Calculated properties

* tetragonal Mg2CaLi in P4/mmm, No. 123, +3.6% (001) biaxial strain: PBE+D3(BJ) (remark: doubtful) elastic strain energy 9.366 meV/atom
* rhombohedral Zn4CdS5 in R3m, No. 160: PET-OMAD-S (machine-learned potential) c44 24.50 GPa, Poisson's ratio (Voigt–Reuss–Hill average) 0.320, longitudinal acoustic velocity (polycrystalline average) 5.012 km s⁻¹, isotropic aggregate VS 2.577 km s⁻¹, Debye temperature ΘD from the average sound velocity 315.2 K
* orthorhombic NbAlO2Se2 in Cmmm, No. 65: PW91 (remark: doubtful: it includes the strain energy of another functional's geometry) formation energy from the elements -1.5 eV atom⁻¹
* AuLuCl4 in C2/m: PBE+D3(BJ) average nearest-neighbor distance at the 6-coordinate Lu site 2.611 Å